DFT results

We ran DFT-PBEsol on rhombohedral Mg₂ZrNi₉ (R3̄m, No. 166) (remark: doubtful) and found that its spin polarization around the Fermi energy is -10.76 % and its largest atomic spin magnetic moment is 0.176 μB.
When tetragonal BaPdAlSi₂ (I4̄m2, No. 119) is calculated with PET-OMAD-S (machine-learned potential) (remark: without LO-TO splitting), the highest optical phonon frequency at Γ is 338 cm⁻¹.
When the (10-10) surface of Mo2Zn (P-3m1) (11.5 Å film) is calculated with DFT-PBEsol, the electron work function is 4.00 eV.
We ran WC on the (112̄0) surface of rhombohedral ZnAlSbTe (R3m, No. 160) (8.7-Å-thick slab) and found that its E_vac − E_CBM is 3.82 eV.
We ran DFT-HSE06 on a neutral Rh vacancy (site 3 of 3) in trigonal RuRh₂Ga₃ (P3̄m1, No. 164) (36-atom supercell, referenced to the pure elements) (remark: doubtful: it includes the strain energy of another functional's geometry) and found that its defect formation energy is 2.49 eV.
When In substituting for S (site 1 of 3) in HfS3 (P21/m) (4.17% In) is calculated with r2SCAN+rVV10 (remark: doubtful), the total magnetization of the cell is 0.333 μB and the largest atomic spin magnetic moment is 0.032 μB.
When a neutral Pd vacancy (next to 8 Pd and 4 Sc) in tetragonal MgScPd₆ (P4/mmm, No. 123) (supercell of 32 atoms) is calculated with DFT-r2SCAN, the D(E) averaged from about 0.4 eV below to about 0.4 eV above EF is 0.723 states/eV per atom.
When C substituting for N (5-fold site) in Ca3MnN3 (Cmcm) (1 in 12) is calculated with DFT-r2SCAN, the calculated largest Eg near the Fermi energy is 0.468 eV and the calculated electronic gap between occupied and empty levels is 0.468 eV.
When an atomically thin sheet of monoclinic zirconium trisulfide (ZrS₃) (P2₁/m, No. 11) (2L) is calculated with r2SCAN+D3(BJ)-ATM, the IP is 6.29 eV.
We ran DFT-HSE06 on the (001) surface of orthorhombic LaRhGe₂ (Cmcm, No. 63) (4.3-Å-thick slab) (remark: doubtful: it includes the strain energy of another functional's geometry) and found that its surface energy σ is 1.24 J/m^2.
We ran DFT-r2SCAN on the neutral Y self-interstitial in rhombohedral YB (R3̄m, No. 166) (28-atom supercell, B-rich conditions) and found that its defect formation energy is 5.33 eV.
We ran DFT-PBEsol on Zn substituting for Au (12-fold site) in CaAu6Ge2 (P4/mmm) (1 in 24) and found that its substitution energy is -0.45 eV.
We ran PET-MAD-S 1.6 (machine-learned potential) on tetragonal TaRhAl₂ (P4/mmm, No. 123) and found that its G_VRH is 88.13 GPa, its VRH Young's modulus is 226.7 GPa, its C11 is 312.1 GPa, its C12 is 95.30 GPa, its C13 is 128.8 GPa and its C33 is 260.2 GPa.
When the (010) surface of orthorhombic BaCo₂Ga₅ (Immm, No. 71) (13.7-Å-thick slab) is calculated with DFT-HSE06, the electron work function is 3.60 eV.
When the (112̄0) surface of rhombohedral Ti₆WO₁₂ (R3̄, No. 148) (9.0-Å-thick slab) is calculated with r2SCAN+D3(BJ) (remark: doubtful: it includes the strain energy of another functional's geometry), the surface energy σ is 1.44 J/m^2.
When a neutral Pt vacancy (site 1 of 2) in tetragonal MnRhPt₆ (I4/mmm, No. 139) (32-atom supercell, referenced to the pure elements) is calculated with PET-OMat-S (machine-learned potential), the defect formation energy is 1.29 eV.
We ran DFT-HSE06 on the (110) surface of tetragonal FePtCu₂ (P4mm, No. 99) (3.8-Å-thick slab) and found that its calculated band-gap energy is 0.00 eV.
When Zr substituting for Y (next to 3 As and 3 Te) in Y3AsTe2 (P-3m1) (1 in 12) is calculated with DFT-r2SCAN, the D(E) averaged from about 0.4 eV below to about 0.4 eV above EF is 0.506 states/eV per atom.
When the (100) surface of triclinic Au₆Cu₃Ga₂ (P1̄, No. 2) (13.7-Å-thick slab) is calculated with TM (remark: doubtful: the cells may differ in a second way, such as a distortion that only some of them made, so their differences needn't come from the stated change), the D(E) averaged from about 0.2 eV below to about 0.2 eV above EF is 0.351 states/eV per atom.
We ran DFT-r2SCAN on a Co atom occupying a Pd lattice site (site 1 of 5) in tetragonal NbPd₁₄Zn (P4/mmm, No. 123) (substituted fraction x = 1/28) and found that its lattice parameter a is 5.541 Å, its c-axis length is 7.744 Å, its ⟨dNN⟩ (dopant site, 12-fold coordination) is 2.751 Å and its relative change in mean atomic volume is -0.553 %.
When the (010) surface of monoclinic Sc₂PtSn (P2₁/m, No. 11) (6.6-Å-thick slab) is calculated with r2SCAN+SOC, the D(E) averaged from about 0.2 eV below to about 0.2 eV above EF is 0.506 states/eV per atom.
We ran DFT-PBEsol on a neutral Cu vacancy (site 1 of 5) in NiCu15 (P-6m2) (48-atom cell, Cu-rich) and found that its defect formation energy is 1.26 eV.
When monoclinic HfZr₃Mo₄Si₄ (Pm, No. 6) is calculated with DFT-HSE06 (remark: doubtful: it includes the strain energy of another functional's geometry), the E_form is -0.80 eV atom⁻¹.
We ran DFT-r2SCAN on the (100) surface of tetragonal La₄CoTe₂ (I4/mmm, No. 139) (7.3-Å-thick slab) and found that its D(E) averaged from about 0.2 eV below to about 0.2 eV above EF is 0.926 states/eV per atom.